Calculated properties

At the PET-OMAD-S (machine-learned potential) level, BiInSb2Te6 (space group C2, #5) (C2-type order, 58% pairs of dissimilar atoms) (remark: doubtful) shows a configurational energy relative to the ordered Imm2 structure containing 67% unlike pairs of 0.438 meV atom⁻¹.